Simulation summary

- the second transition state in the aqueous cleavage of the Si-O bond of Si(OH)2-O in the ring Si(OH)2O(SiH2O)4 (a cluster model of SiO2) by H2PO4⁻, 3 further explicit waters, etchant at 1 mol/L, associative path; at this point: Si-O breaks and H transfer: ωB97M-V/SMD//B3LYP-D4 WBI of the Si–O bond to the leaving group 0.38, intrinsic atomic orbital (IAO) charge on the Si center 1.86 e, IAO partial charge of the leaving oxygen atom -0.91 e
- InAlP2 (P-4m2) with C on 12.5% of the In sites (1.4×10²¹ cm⁻³), ordered alloy, periodic array of neutral dopants, at the undoped r2SCAN lattice, site symmetry m, no spin-orbit coupling: TASK on r²SCAN geometries (remark: not checked against measurements; another form is close in energy, and other methods may prefer it) energy shift of the bottom of the conduction band on doping, with the cores of the host atoms lined up 0.065 eV, spectral weight retained by the conduction band edge 59 %, C contribution to the conduction band minimum 2.7 %, spin splitting at the bottom of the conduction band (E_minority − E_majority) -0.007 eV
- a free-standing (-111) film of 6 cation layers cut from monoclinic (P21/c) ZrO2, bare, doped with 1 Hf for Zr per 44 Å² cell, dopants in the outermost cation layer: r²SCAN on r²SCAN+rVV10 geometries (remark: the same calculation in r2SCAN+rVV10 missed its lab check) segregation energy from the film's middle (negative if favorable) 0.069 eV per Hf
- elementary step O₃* → O₂* + O* on CH₂CHCH₂-covered Ir(211) with 1.8 preadsorbed CH₂CHCH₂ per nm², surface cell area 1.09 nm²: harmonic transition-state theory on optB88-vdW//rev-vdW-DF2 (remark: the same calculation in rev-vdW-DF2 missed its lab check on clean surfaces' barriers; no saddle, as the path falls straight to the products) log10 of the reverse rate constant in s⁻¹ at 300 °C, per site at unit coverages -11.4, log₁₀ of the reaction probability per gas-surface collision at 300 °C, without blocking by the layer 0.0
- 4H-silicon carbide, rhodium interstitial, 4H polytype, charge +3, atom: Rh with 6 C at 2.16 to 2.20 Å and 6 Si at 2.18 to 2.67 Å, part of the defect: r²SCAN ΔSCF (remark: such values missed their lab check, which had only other elements; less sure, as charge may have moved towards the hole) Rh 3d binding energy minus that of interstitial rhodium in charge state -1 4.28 eV, final-state relaxation contribution to the Rh 3d BE shift (reference: Rh interstitial at charge -1) -0.12 eV
- clean Mo(110), F atom (bonded to C, and to Mo of the surface; one of 2 alike) of intact adsorbed CF3, adsorbate coverage of 0.89 per nm²: RPBE ΔSCF on r²SCAN+rVV10 geometries (remark: not checked against measurements) F 1s BE shift (after adding the work function of the surface without adsorbates, reference: F attached to H in HF vapor) -3.60 eV
- beta-Ga₂O₃ (010) (clean surface), surface Ga atom (bonded to 3 O, and to F of the adsorbate; 0.1 Å below the adsorbate-free surface's top heavy atom; one of 2 alike) beside reacted WF6 (split into F5W (on Ga and O) and F (on Ga)), adsorbate coverage of 0.73 per nm²: r²SCAN ΔSCF on r²SCAN+rVV10 geometries (remark: its lab check passed, but had no case like this; the surface is metastable, as it has a lower form; other products may be lower) Ga 2p3/2 binding energy shift relative to the substrate peak 0.09 eV, initial-state term of ΔEB(Ga 2p3/2) relative to the substrate line -0.12 eV, relaxation contribution to the Ga 2p3/2 chemical shift with respect to the substrate peak 0.21 eV
- bare (111) facet of bixbyite-structured Y₂O₃, ligand transfer O* + Hhfac → O-H* + hfac*, which hands hfac to a top Y atom (originally bonded to 5 O), 1.94 nm² surface cell: r²SCAN+rVV10 (remark: not checked against measurements) energy of the product relative to the separated reactants -3.41 eV, reaction energy for the most stable surface form found, from separated reactants to product -3.72 eV
- polar orthorhombic (Pca21) Hf0.5Zr0.5O2 with Sn on 6.25% of the cation sites, (001) film at 0% biaxial strain, one quasi-random Hf15Zr15Sn2O64 cell, uniform polarization reversal with oxygen crossing the cation planes, through Pbcm: GGA-PBEsol (remark: the same calculation in r2SCAN+rVV10 missed its lab check; real films switch at far lower fields) intrinsic coercive field from max. dE/dP along the path, forward switching 15.6 MV/cm, theoretical intrinsic coercivity from the steepest slope of the polarization-reversal path, backward 15.8 MV/cm
- CF4 adsorbed on hydroxylated rutile SnO2(110), with 4.7 terminal OH and 4.7 bridging OH per nm², coverage 0.78 per nm², intact: r²SCAN+rVV10 Q_Bader(adsorbate), net -0.02 e, shift in the local vacuum level above the surface upon adsorption 0.00 eV
- amorphous Ga-Zn-O with Ga:Zn = 1:2, O atom (bonded to 1 Ga and 2 Zn; 2.57 Å from the defect) at an O vacancy (charge +2; the missing O was bonded to 2 Ga and 2 Zn; nearest metals Zn at 2.1 Å, Ga at 2.5 Å, Ga at 2.6 Å, Ga at 2.6 Å and Zn at 2.7 Å): r²SCAN (remark: not checked against measurements; a learned potential made the glass; without the cell's charged background, about 0.2 eV higher per unit of positive charge; with the core hole its sign may differ) initial-state O 1s core-level shift (CLS) from the mean O binding energy in the defect-free film -0.44 eV, initial-state O 1s core-level binding energy shift relative to the same atom in the defect-free structure 0.07 eV
- a single Ge adatom on Ag(111): r²SCAN+rVV10 adatom–Ag bond length (shortest) at the lowest-barrier diffusion transition state 2.50 Å, adatom z coordinate at the saddle point of the easiest hop, with the clean surface's topmost atom at z = 0 1.87 Å, atoms-in-molecules (AIM) charge at the saddle point of the minimum-barrier hop 0.17 e, magnitude of the adatom's Hirshfeld magnetic moment (spin only) at the easiest hop's transition state 0.00 μ_B
- In-Ga-Zn oxide (amorphous, 2:1:1 metal atomic ratio), In atom (neighbours O at 2.12, 2.18, 2.21 and 2.31 Å; H at 1.74 Å; nearest metal Ga at 3.02 Å; 1.74 Å from the defect) at an O vacancy with one H 2.1 Å away (charge -1; as H on metal; the missing O was bonded to 2 In and 1 Ga; the metals nearest to the vacant site are Ga at 1.5 Å, In at 1.7 Å, In at 2.3 Å, Ga at 3.8 Å and In at 3.9 Å): r²SCAN (remark: not checked against measurements; a learned potential made the glass; metals trap two of the electrons, and in HSE06 such forms are almost never as stable as charge +1; without the cell's charged background, about 0.2 eV higher per unit of positive charge; with the core hole its sign may differ) initial-state In 1s core-level shift (CLS) from the mean In binding energy in the defect-free film 0.26 eV, initial-state In 1s core-level binding energy shift relative to the same atom in the defect-free structure 0.16 eV
- gaseous AsMe2Ph, name: dimethyl(phenyl)arsine: CCSD(T)//ωB97X-D3(BJ) (remark: not checked against measurements) first vertical ionization energy 8.63 eV, IP_ad 7.76 eV
- Al₇BN₈ (space group Cm), substitutional platinum on the aluminum site, ordered compound, not a random alloy, Wyckoff site 4b, 4 × N at d_avg = 1.90 Å: DD-RSH-CAM nearest-neighbour distance dNN of Pt (neighbour: N), charge +3 2.03 Å, Pt displacement from the ideal lattice site, charge state +3 0.34 Å, nearest-neighbour distance dNN of Pt (neighbour: N), charge +2 1.99 Å, Pt displacement from the ideal lattice site, charge state +2 0.49 Å, nearest-neighbour distance dNN of Pt (neighbour: N), charge +1 2.06 Å, Pt displacement from the ideal lattice site, charge state +1 0.48 Å
- Si(111):H with one H per top Si, etch step OH(g) → OH (on its neighbour Si and a further Si), with the surface's Si-Si parted (the first reaction of OH• near the Si-Si back bond of (*Si)2Si(OH)2; once the site has reacted with 1 H2O), 1.15 nm² surface cell: RPBE//r²SCAN+rVV10 (remark: not checked against measurements; its electronic state is in doubt) energy of the product relative to the separated reactants -1.20 eV
- In-Ga-Zn oxide (amorphous, 2:3:1 metal atomic ratio), O atom (neighbours Zn at 2.01 Å (which has 5 O), In at 2.15 Å (6 O), In at 2.22 Å (4 O), In at 2.28 Å (6 O); 3.53 Å from the defect) at an O vacancy holding one H (charge 0; as H on metal; the missing O was bonded to 1 In, 1 Ga and 1 Zn; nearest metals Ga at 1.9 Å, Zn at 2.0 Å, In at 2.1 Å, In at 3.2 Å and In at 3.2 Å): LAK on r²SCAN geometries (remark: a learned potential made the glass; it may ionize in a larger cell; this form is never the stable one in HSE06) atomic s spin population ρs in the PAW sphere 0.011 electrons, p-electron spin moment of the atom within its PAW sphere 0.060 electrons
- rutile-type TiO₂ with 1 Zn and 2 Ta substituted on the Ti sublattice per 16-formula-unit cell, single-domain Cm phase, lowest-energy configuration sampled, clamped at its stress-free lattice, 0 K, parent rutile axes ordered a ≤ b: r²SCAN+rVV10 with PBEsol's Born charges and ε∞ (remark: this method missed its lab check; the rutile cell can't hold a distortion that may lower it; functionals disagree on how polar it is; the cell is polar, so this may be a frozen ferroelectric's response; undoped rutile TiO2 comes out much too soft) smallest principal value of the zero-frequency dielectric tensor 145, middle eigenvalue of the static dielectric tensor 229, largest principal static dielectric constant 385
- interstitial O near the a-HfO₂/a-In₂O₃ interface, 1.7 Å into the amorphous HfO2 from interface 2, bonded to 2 In + 1 O at charge +2, bonded to 2 Hf + 1 In at charge -2, Fermi level at the VBM of amorphous In2O3, against O2 molecules: r²SCAN (remark: one site in one model; not converged with the cell's size; not checked against measurements) E_form(q = 0) 0.66 eV
- C dangling bond with three Si back bonds near the interface of SiO₂ on 4H-SiC{0001} polar faces, 0.8 Å into the 4H-SiC from interface 2, the C face, (000-1), of 4H-SiC against SiO2, total charge 0, reaction: C-H + H2O → C-OH + H2: HSE06 + transition-state theory with a kT/h prefactor (remark: one path at one site in one model; a lower spin state wasn't relaxed; not checked against measurements) lg(kf/s⁻¹), ZPE-corrected, at 125 °C -66.9, lg(kf/s⁻¹), ZPE-corrected, at 400 °C -34.1, log10 k_−1 (k_−1 in s⁻¹, reverse step, ZPE-corrected) at 125 °C -39.9, log10 k_−1 (k_−1 in s⁻¹, reverse step, ZPE-corrected) at 400 °C -18.1
- Sn in place of one Ti atom 0.2 Å below the TiN(100) surface, Sn relaxes off the site: r²SCAN+rVV10 on rescaled rev-vdW-DF2 geometries (remark: the same calculation in rev-vdW-DF2 missed its lab check on pure metals) substitution energy referenced to solid α-Sn and solid Ti 3.44 eV, energy change on moving the impurity to this site from an equivalent site 4.2 Å below the surface -3.63 eV
- reaction Ni(Me-amd)* → Ni* + Me-amd* on Si-terminated NiSi2(111) precovered with 5.2 Cl per nm², 1.15 nm² cell, Me-amd: N,N'-dimethylacetamidinate: harmonic transition-state theory on rev-vdW-DF2 (remark: this method missed its lab check on clean surfaces' barriers) log10 of the forward rate constant in s⁻¹ at 200 °C -3.5, log10 of the forward rate constant in s⁻¹ at 300 °C -0.7, log10 of the forward rate constant in s⁻¹ at 400 °C 1.3, log10 of the reverse rate constant in s⁻¹ at 300 °C, per site at unit coverages -1.2
- the aqueous cleavage of the Nb-N bond of NbO(OH)2-NHNbO(OH)2 (a cluster model of the oxidised surface of a nitride of Nb) by F⁻, 3 further explicit waters, etchant at 1 mol/L, a path on which the metal first binds the new group: ωB97M-V/SMD//B3LYP-D4 (remark: this method missed its lab check; the metal has fewer neighbors than in many solids, so may react far more easily than its film; the metal may hold too few waters; ωB97M-V's barriers on metals are below measured ones; forms with a further bridge, which can be much lower, were left out) largest free energy barrier at 25 °C measured from the reactants or any preceding minimum 24.5 kJ mol⁻¹, common logarithm of the transition-state theory (TST) rate per bond per second in 1 molar etchant at 25 °C 8.5
- C (space group Fd-3m), Pt on C's site, charge -2, spin 1, about C3v symmetry, nucleus: C with 4 C at 1.54 to 1.57 Å, 2.91 Å from the atom with the most spin, mean of 6 alike: HSE (remark: the ground state is unsure) A_iso(¹³C) 8.77 MHz, dipolar part of the ¹³C hyperfine interaction, (A∥ − A_iso)/2 0.58 MHz, site spin magnetisation (Voronoi-cell integration) 0.014 electrons, s contribution to the site's PAW-sphere spin magnetisation 0.002 electrons, atomic p spin population ρp (PAW sphere) 0.005 electrons
- reaction Co(iPr-dad)2* → Co(CH3CH(CH3)NCHCNCH(CH3)CH3)(iPr-dad)* + H* on Co/Si-terminated CoSi(100) precovered with 2.6 CH3 per nm², 1.56 nm² cell, iPr-dad: 1,4-diisopropyl-1,4-diazabutadiene: r²SCAN+rVV10//rev-vdW-DF2 (remark: the same calculation in rev-vdW-DF2 missed its lab check on clean surfaces' barriers; the energy of spin polarization is rev-vdW-DF2's; any barrier to entering the layer is left out; the slab's lower magnetic state isn't used) ETS relative to the gas-phase reactant -0.74 eV
- In-Ga-Zn oxide (amorphous, 5:1:6 metal atomic ratio), Zn atom (bonded to 4 O; 2.86 Å from the defect) at an O vacancy holding one H (charge +1; as H on metal; the missing O was bonded to 2 In and 2 Zn; nearest metals In at 1.8 Å, In at 2.1 Å, Zn at 2.4 Å, Zn at 2.7 Å and Zn at 2.9 Å): HSE06 on r²SCAN geometries (remark: such values missed their lab check; a learned potential made the glass; includes a lasting rearrangement of the glass; the sign means little, as η is near 1) C_Q (e²qQ/h) of ⁶⁷Zn -20.4 MHz
- monoclinic HfO₂(001) bearing 7.6 bridging OH per nm² (hydroxylated), reaction O-H* + O-ZnEt* → (O)2Zn* + C2H6 (later ligand exchange; following O-H* + ZnEt2 → O-ZnEt* + C2H6; the grafted Zn is bonded to two O and one OH of the surface), 1.06 nm² supercell: r²SCAN+rVV10 ΔZPE of the activation barrier -0.12 eV, zero-point contribution to the reaction energy, products at infinite separation 0.00 eV
- the aqueous cleavage of the Si-N bond of SiF3-NHSiH3 (a cluster model of silicon nitride) by HF2⁻, 6 further explicit waters, etchant at 1 mol/L, an alternative to the lowest path found, associative path: ωB97M-V/SMD//B3LYP-D4 (remark: this method missed its lab check; the vibrations don't confirm a saddle; ωB97M-V's Si-N barriers are far below those from measured etch rates) largest free energy barrier at 25 °C measured from the reactants or any preceding minimum 35.5 kJ mol⁻¹
- In-Ga-Zn oxide (amorphous, 3:2:1 metal atomic ratio), O atom (bonded to 2 In and 1 Ga; 3.44 Å from the defect) at an O vacancy (charge +2; the missing O was bonded to 1 In, 1 Ga and 1 Zn; nearest metals Ga at 2.2 Å, In at 2.5 Å, Zn at 2.6 Å, In at 3.1 Å and Ga at 3.5 Å): HSE06 on r²SCAN geometries (remark: such values missed their lab check; a learned potential made the glass) NQCC C_Q for ¹⁷O 5.21 MHz
- single Mn adatom at a square-microfacet (A-type) step on the Rh(111) surface: transition-state theory on PBEsol (remark: the same calculation in r2SCAN+rVV10 missed its lab check on barriers) Γ_hop per path on the terrace at 25 °C 9.8e+09 s⁻¹, Γ_hop per path on the terrace at 100 °C 2.9e+10 s⁻¹, Γ_hop per path on the terrace at 250 °C 1e+11 s⁻¹
- hydroxyl-terminated bixbyite In₂O₃(111) with 3.4 bridging OH groups per square nanometer, band of the antisymmetric Si-C stretch of CH3 bonded to Si (mixed with the rock of CH3 bonded to Si; one mode per cell) at the reacting site after the step O-H* + SiMe3(NMe2) → O-SiMe3* + HNMe2, cell area 1.8 nm²: GGA-PBEsol (remark: not checked against measurements; the product may have lower forms) IR intensity per cell from the dynamic dipole normal to the surface 0.0 km/mol
- a 6-atom Ni cluster on bare rutile TiO2(110), lowest form found, unreacted with the surface: GGA-PBEsol (remark: the same calculation in r2SCAN+rVV10 missed its lab check; the program warned about an electronic state; depends on the slab's thickness) energy to remove one atom from the cluster as an isolated adatom 0.97 eV